DFT results

Crystal; System; Theory; Remark; Result
Pb-doped Σ5 (210)[001] symmetric tilt grain boundary of bcc Mo; one solute atom per 0.89 nm²; r2SCAN; this method missed its lab check; segregation energy at the preferred site with respect to the substitutional position in bulk Mo (negative = exothermic) -1.49 eV
Sb segregant at the Ti-terminated Mo(110)/TiN(111) coincidence interface; one solute atom per 0.98 nm², matched at 14:13 surface cells, rotated by 0.8°, TiN strained by 0.2% and -2.7%; r2SCAN; "not checked against measurements; an idealized interface, with no sites tried inside the TiN"; segregation energy at the preferred site with respect to the substitutional position in bulk Mo (negative = exothermic) -0.95 eV
tantalum at the coincidence-lattice interface between Mo(110) and the Si-terminated (111) face of cubic 3C-SiC; substituting for Mo 3.1 Å from the interface plane, one solute atom per 0.84 nm², matched at 6:5 surface cells, rotated by 19.5°, SiC strained by 2.3% and 0.2%; r2SCAN; "not checked against measurements; an idealized interface, with no sites tried inside the SiC"; E_seg vs. substitutional solute in bulk Mo (E_seg < 0: segregation favored) 0.10 eV